{"formula": "Ta2C", "sg": "P-3m1", "case": "interstitial Na", "xc": "optB86b-vdW on r2SCAN geometries", "remark": "not checked against measurements", "dissolution energy of Na, referenced to bulk Na [eV]": 8.27}
{"formula": "dimolybdenum carbide (Mo₂C)", "sg": "Pbcn, #60", "case": "indium interstitial (Inᵢ)", "xc": "DFT-r2SCAN", "remark": "not checked against measurements", "dissolution energy of In, referenced to bulk In [eV]": 7.66}